First-principles data

## Ag5Te2Se2 (space group C2/m)
r2SCAN+rVV10 results
mean atomic volume: 23.9 Å^3/atom

## Zr4InGaN2 (space group P-6m2)
r²SCAN results
mean atomic volume: 16.8 Å^3/atom

## ordered NaI0.25Cl0.75 (space group P2/c)
r2SCAN+rVV10 results
mean atomic volume: 24.4 Å^3/atom

## KVCl5 (space group Imm2)
r2SCAN+U+rVV10 results
mean atomic volume: 32.0 Å^3/atom

## Mg2CrPt9 (space group P4/mmm)
r²SCAN results
mean atomic volume: 15.0 Å^3/atom

## Cs3Tl3VI8 (space group R-3m)
r2SCAN+U+rVV10 results
mean atomic volume: 49.5 Å^3/atom

## CsCaHF2 (space group P4/mmm)
r²SCAN results
mean atomic volume: 18.7 Å^3/atom

## Hf2Zn2C (space group R-3m)
r²SCAN results
mean atomic volume: 16.1 Å^3/atom

## C9H10BF3N3P (space group P2_1)
r2SCAN+rVV10 results
mean atomic volume: 10.1 Å^3/atom

## Rb3TlBe2F8 (space group P-3m1)
r²SCAN results
mean atomic volume: 17.7 Å^3/atom

## Pt2InBi (space group P-6m2)
r²SCAN results
mean atomic volume: 21.6 Å^3/atom

## MoO(P2O7) (space group Pnma)
r²SCAN results
mean atomic volume: 12.5 Å^3/atom